Computed values

At the PBEsol level, CuSe4Zr2 (Fd-3m) shows a theoretical E_g of 0.00 eV. At the PET-OMat-S (machine-learned potential) level, SSeSn2 (R-3m) shows a formation energy per atom of -0.43 eV atom⁻¹. At the MACE-MPA-0 (machine-learned potential) level, AuBiNiSn (P3m1) shows a formation energy per atom of -0.14 eV atom⁻¹. According to PBEsol, AlGaIn2O6 (Cm) has a formation energy per atom of -2.00 eV atom⁻¹.